With r2SCAN meta-GGA, we obtain for substitutional Sb on the Si site in Pd₂Si (#189) (most favorable crystallographically distinct site) a partial charge on antimony from Bader analysis of 0.56 e, an atomic magnetic moment of antimony of 0 μ_B, a V_rel of 10.5 Å³ and a closest Sb-Pd contact of 2.55 Å.
Calculations on the O–C complex (O_C–C_Si) in 4H-SiC (4H polytype, charge +1, spin 1/2, on the hexagonal site of C and the quasi-cubic site of Si, about Cs symmetry, nucleus: Si with 4 C at 1.87 to 1.93 Å, 3.04 Å from the atom with the most spin, mean of 2 alike) with PBEsol on HSE06 geometries yield a local spin population from Voronoi analysis of 0.020 electrons.
Calculations on substitutional Ni on the In site in zinc-blende InP (#216) (1 × 10^20 defects per cm^3, each with charge -1 and 2 unpaired electrons, no phonon scattering by free carriers) with PBEsol (partly with r2SCAN force constants) + T-matrix and Boltzmann transport (remark: the same calculation in r2SCAN missed its lab check on dopants that give free carriers; the defect's scattering is probably a little low; leaves out scattering by the defect's spin or reorientation; from a small supercell, whose images affect the defect strongly; sensitive to a small gap between the defect's levels) yield a phonon heat conductivity at a temperature of 200 K of 16.0 W/mK, a phonon heat conductivity at a temperature of 400 K of 10.4 W/mK and a phonon heat conductivity at a temperature of 600 K of 7.71 W/mK.
Calculations on Ga on Hf's site next to a vacancy of O in HfZrO4 (Pc) (on the O site with 2 Hf + 1 Zr neighbours at a mean 2.11 Å, net spin 1 μB at charge 0 and 0 μB at charge -1) with r2SCAN + one-dimensional multiphonon theory with HSE06 coupling (remark: one charge is never the lowest (negative U); one vibration describes it poorly; the host also self-traps holes; other routes probably dominate; such values missed their lab check badly, and real capture can be far faster) yield a direct multiphonon hole capture cross-section at room temperature, charge state -1 of 4.8e-18 cm².